Simulation summary

Compound	Symmetry	Case	Functional	Remark	Result
V-Pd-Cu compound VPd6Cu5	Cmmm, No. 65	-	PBEsol	-	electronic density of states near the Fermi level (within about 0.4 eV) 0.648 states/eV per atom; G_H 64.33 GPa; Hill Young's modulus E_H 173.6 GPa; Poisson's ratio (Hill) 0.349; longitudinal wave velocity of the polycrystalline aggregate 5.112 km s⁻¹; polycrystalline transverse sound velocity 2.459 km s⁻¹
Mg-Ir-Ag compound Mg3Ir2Ag	P4/mmm, No. 123	(110)-oriented surface, 4.5 Å film	r²SCAN	-	avg. NN distance r_NN 2.674 Å; z_max − z_min of the slab's atomic positions 3.502 Å; shortest interatomic contact 2.593 Å
Cu3Au-type Pt3Sn	-	chromium substituting for tin, 1 in 8	r²SCAN	-	a 4.011 Å; average bond length at the dopant site (12 nearest neighbors) 2.798 Å; atomic volume change ΔΩ/Ω_0 -1.062 %
Au-Cu compound Au3Cu2	C2/m, No. 12	(001)-oriented surface, 4.5 Å film	r²SCAN+SOC	doubtful: the k-mesh, or the interpolation on it, may be too coarse	electronic density of states near the Fermi level (within about 0.2 eV) 0.270 states/eV per atom
Mn5Si3	P63/mcm	Sb substituting for Si, 16.7% Sb	r²SCAN	-	spin polarisation of the electronic states near the Fermi level -24.21 %; largest local spin magnetic moment μ_spin 3.522 μ_B
Ti-Mn-Ir compound Ti4MnIr	P4/mmm, No. 123	(101)-oriented surface, 11.5 Å film	PBEsol	-	calculated bandgap energy 0.00 eV
CaMnF6 (calcium manganese fluoride)	P312, No. 149	strontium substituting for calcium, 1 in 6	r²SCAN+rVV10	-	substitutional energy -0.01 eV
SrZn5	P6/mmm	Zr substituting for Sr, 1 in 6	r²SCAN	-	electronic density of states near the Fermi level (within about 0.4 eV) 0.358 states/eV per atom
Ta-Co compound Ta5Co	Cmmm, No. 65	(010)-oriented surface, 19.9 Å film	PBEsol	-	calculated bandgap energy 0.00 eV
GdCu2Ge2 (gadolinium copper germanide)	I4/mmm, No. 139	-	PET-OMat-S (machine-learned potential)	-	G_H 51.65 GPa; Hill Young's modulus E_H 131.4 GPa; c11 168.6 GPa; c12 40.77 GPa; c13 72.51 GPa; c33 156.8 GPa
copper	-	substitutional manganese impurity, 3.7% Mn	SCAN+rVV10	-	electronic density of states near the Fermi level (within about 0.4 eV) 0.286 states/eV per atom; spin polarisation of the electronic states near the Fermi level -6.54 %; M_tot per cell 4.643 μ_B; largest local spin magnetic moment μ_spin 4.006 μ_B
PdAu2Sn2Sb2 (palladium gold tin antimonide)	C2/m, No. 12	-	PET-OMat-S (machine-learned potential)	-	V/N 24.0 Å3/atom